DFT results

According to PBE, PbSrZr₂O₆ (P4/mmm) (remark: doubtful) has a directional harmonic mean hole mass ⟨1/mh*⟩⁻¹ of 1.845 m_e.
According to HSE06@PBE, a sheet of ZrS2 has a calculated energy gap of 2.00 eV.
At the PBE level, Cu₂FeH₆ (Fm3̄m) shows a lowest optical phonon frequency at Γ (imaginary shown as negative) of -580.0 1/cm.
At the PET-MAD-S 1.6 (machine-learned potential) level, Sn2GeTe3 (P-3m1) shows a volume per atom of 30.5 Å³ per atom.
According to r2SCAN, Hg₃Zn₃SeTe₅ (P3m1) (+0.5% equibiaxial strain in (0001)) has a unit-cell parameter a of 4.442 Å, a c of 21.89 Å, a density of 6.724 g/cm3, a mean distance to the closest neighbouring atom of 2.682 Å, a shortest Hg nearest-neighbour distance of 2.668 Å and a distance from Hg to its farthest first-shell neighbor of 2.813 Å.
According to PET-OMat-S (machine-learned potential), Ga₃Al₃As₅Sb (P3m1) has a single-crystal elastic constant C44 of 33.73 GPa, a νH of 0.241, a Vickers hardness HV from an empirical formula of 5.721 GPa, a vL (polycrystal) of 5.016 km s⁻¹, a shear sound speed (polycrystalline) of 2.929 km s⁻¹ and a Debye temperature from elastic constants of 332.3 K.
According to GW (G₀W₀@PBEsol), ZnSiN₂ (zinc silicon nitride) (P3m1) has a calculated energy gap of 1.76 eV.
At the PBEsol level, ordered In₀.₂₅Al₀.₇₅As (Cm) ([001] axis strained uniaxially by +1%) shows a unit-cell parameter a of 13.52 Å, a b-axis length of 4.073 Å, a c of 7.146 Å, a density of 4.245 g/cm3, a mean distance to the closest neighbouring atom of 2.476 Å and a shortest In nearest-neighbour distance of 2.594 Å.